DFT results

Formula	Space group	Case	Functional	Remark	Substitutional energy [eV]
In5GaAs4Sb2	Pmm2, No. 25	Sn substitutional on In (site 1 of 5), substitution level 1/10	N12	doubtful: it includes the strain energy of another functional's geometry	0.50